First-principles data

DFT-LDA predicts that the (101) face of Al2TeSe4 [No. 87] (t_film = 9.7 Å) has a valence band maximum below the vacuum level of 5.8 eV.

BEEF-vdW gives the (100) face of SnPtTe [No. 29] (t_film = 6.5 Å) a work function φ of 4.5 eV.

PET-MAD-S 1.6 (machine-learned potential) gives HgCd4S5 [No. 44] a heat of formation of -0.7 eV/atom.

HSE06 hybrid DFT gives a neutral Ga vacancy (VGa) (site 1 of 3) in Al5Ga3P2As6 [No. 160] (supercell of 48 atoms) (remark: doubtful: a missing or small moment may come from starting with too little spin, or none) a computed largest energy gap near the Fermi level of 0.710 eV and a computed energy gap between occupied and unoccupied states of 0.000 eV.

r2SCAN meta-GGA gives GaCuZrSe3 [No. 63] a heat of formation of -0.9 eV/atom.

r2SCAN meta-GGA gives CuAgBa2 [No. 160] a density of states within about 0.4 eV of the Fermi energy of 0.747 states/eV per atom.

HISS predicts that Ga substituting for Zn in Sr4Zn [I4/mmm] (1 in 5) has a density of states within about 0.4 eV of the Fermi energy of 0.875 states/eV per atom.

DFT (PBEsol) predicts that Ga5FeRu4 [No. 123] has a density of states within about 0.2 eV of the Fermi energy of 0.908 states/eV per atom, a degree of spin polarisation around EF of -17.31 %, a G_Hill of 93.78 GPa, an E_VRH of 243.4 GPa, a C11 of 274.9 GPa and a C12 of 139.9 GPa.

DFT (PBEsol) gives Ni2PdCo [No. 123] a density of states within about 0.2 eV of the Fermi energy of 1.070 states/eV per atom, a Fermi velocity averaged over the Fermi surface of 3.189 10⁵ m/s, a degree of spin polarisation around EF of -64.34 %, a G_Hill of 97.66 GPa, an E_VRH of 255.7 GPa and a C11 of 387.2 GPa.

r²SCAN+rVV10 predicts that a neutral Mo vacancy (VMo) (site 2 of 3) in Mo3TiSe4Te4 [No. 156] (supercell of 36 atoms) (remark: doubtful) has a total spin magnetic moment of the cell of 0.346 μB and a largest single-site spin moment (m_max) of 0.053 μB.

HSE12 predicts that the (11-20) face of AgCo [No. 156] (t_film = 8.1 Å) (remark: doubtful: the cells may be in different spin or electronic states, so their differences needn't come from the stated change) has a magnetization M of 1.0 μB per atom.

r2SCAN meta-GGA gives a substitutional Al impurity at the B site (AlB) in SrB2PtO6 [No. 148] (1 of 8 replaced) a unit cell dimension a of 4.878 Å, a unit cell dimension c of 16.97 Å, an average bond length at the dopant site (3 nearest neighbors) of 1.770 Å and a per-atom volume change ΔV/V0 of 1.106 %.